Q: What does r2SCAN meta-GGA give for a Ga atom (bonded to 5 O; 3.50 Å from the defect) at interstitial H (charge -1; as H on metal; nearest metals Zn at 1.6 Å, In at 2.1 Å, Zn at 2.1 Å, Ga at 3.0 Å and In at 3.2 Å) in a-InGaZnO4 (low density, 4.75 g/cc) (remark: not checked against measurements; a learned potential made the glass; usually not the lowest form at this charge; without the cell's charged background, about 0.2 eV higher per unit of positive charge; with the core hole its sign may differ)?
A: The initial-state gallium 1s core-electron binding energy minus its mean value in the film without defects is 0.02 eV and the initial-state ΔBE(Ga 1s) vs. the same atom without the defect is -0.31 eV.

Q: What does one-shot HSE06 on r2SCAN+rVV10 orbitals and geometries give for a free-standing HfO2 slab (parent phase: monoclinic P21/c, orientation: (100), cation layers: 6) (each face losing 2 O per 27 Å² and gaining 2 F for every O lost) (remark: not checked against measurements; the k-mesh can miss a band edge)?
A: The electron affinity (EA) based on the bulk conduction band edge, averaged over the top and bottom surfaces is 2.53 eV.

Task: estimate the r2SCAN+rVV10 result for the reaction BH3(g) → BH2* + H* (dissociative adsorption; BH2 goes to the C atom and H to the Si atom) at an atom of a step's edge and the lower terrace's nearest (bare Si and bare C) on bilayer-stepped 4H-SiC(000-1), otherwise H-saturated (lateral cell area of 2.62 nm²) (remark: not checked against measurements).
Answer: E(product) − E(separated reactants) -3.78 eV

Task: estimate the r2SCAN+rVV10 result for a C atom (bonded to 3 C) of intact adsorbed benzaldehyde on dehydrated a-SiO2 (strained, exposed Si sites, 1.4 free OH nm⁻²) (surface coverage 0.69 nm⁻²) (remark: one small patch, and a learned potential made the glass; the surface is metastable, as it has a lower form; at best metastable, as a reacted form is lower).
Answer: shortest C-C bond distance 1.41 Å, d_max(C–C) 1.43 Å and height above the topmost non-hydrogen atom of the adsorbate-free surface 0.5 Å

Q: What does optB88-vdW//rev-vdW-DF2 give for the reaction H2* → 2 H* on Ru(10-15) precovered with 11.8 O per nm² (1.35 nm² cell) (remark: the same calculation in rev-vdW-DF2 missed its lab check on clean surfaces' barriers; the search may have missed a lower arrangement of the layer; no saddle, and the path may rise further; the top lies below the separated reactants or products)?
A: The Ea along the proposed path (from the adsorbed reactant) is 0.15 eV, the maximum of the proposed path's energy profile (separately adsorbed products set to zero) is -0.07 eV and the E_max(proposed path) − E(gas-phase reactant) is -0.10 eV.

Task: estimate the HSE06 hybrid DFT result for a P-for-Si substitution (P_Si) in zircon (ZrSiO4) (lowest formation energy configuration for each q) (remark: not checked against measurements).
Answer: (-/+) defect level above the top of the valence band 5.66 eV, rate of change with pressure of ET − EV for the (+1/-1) level 22 meV/GPa and pressure derivative of the (+1/-1) level depth below the conduction-band minimum 6 meV/GPa

Task: estimate the harmonic transition-state theory on optB88-vdW//rev-vdW-DF2 result for scission of SiF2N(CH3)2* into SiFN(CH3)2* and F* on Si-terminated MnP-type RhSi(011) (cell axes ordered b < a < c) (remark: the same calculation in rev-vdW-DF2 missed its lab check on barriers).
Answer: log10 of the forward rate constant in s⁻¹ at 200 °C 6.0, log10 of the forward rate constant in s⁻¹ at 300 °C 7.2, log10 of the forward rate constant in s⁻¹ at 400 °C 8.0 and log₁₀(k_−1/s⁻¹), reverse step, per site with θ = 1 for each reacting adsorbate, T = 300 °C 6.3

Q: What does r2SCAN meta-GGA give for a Zn atom (neighbours O at 1.98, 2.04, 2.06, 2.10 and 2.14 Å; nearest metal Zn at 2.85 Å; 2.65 Å from the defect) at interstitial H (charge +1; as a hydroxyl; nearest metals In at 2.6 Å, In at 2.6 Å, Zn at 2.7 Å, Zn at 2.8 Å and Zn at 3.0 Å) in non-crystalline In-Zn oxide of metal composition In:Zn = 2:1 (remark: not checked against measurements; a learned potential made the glass; includes a lasting rearrangement of the glass; without the cell's charged background, about 0.2 eV higher per unit of positive charge; with the core hole its sign may differ)?
A: The initial-state zinc 1s core-electron binding energy minus its mean value in the film without defects is -0.15 eV and the initial-state ΔBE(Zn 1s) vs. the same atom without the defect is 0.46 eV.